Simulation summary

Within DFT-HSE06, Ca2MgS3 (P-3m1) is found to have a calculated minimum direct band gap of 4.428 eV.